[GGA-PBEsol] titanium nitride TiN [No. 225], random substitution of nitrogen by chlorine, 2.9 per 100 lattice sites, or 6% of the N sites: typical Cl–Cl nearest-neighbor distance = 4.59 Å, typical nearest-neighbor distance from Cl to N = 2.94 Å, typical nearest-neighbor distance from Cl to Ti = 2.37 Å, typical N–N nearest-neighbor distance = 2.95 Å, typical nearest-neighbor distance from N to Ti = 2.10 Å, typical Ti–Ti nearest-neighbor distance = 2.85 Å
[RPBE] near-interfacial V_O in an amorphous La2O3/SiO2 bilayer, both layers amorphous, 1.8 Å into the amorphous La2O3 from interface 1, total charge 0, reaction: the O vacancy + H2 → 2 H on its cations (remark: one path at one site in one model; a lower spin state wasn't relaxed; not checked against measurements): energy of the initial state with respect to the neutral site plus free H2 = 0.48 eV, E_TS − E(site⁰) − E(H2, gas) = 0.73 eV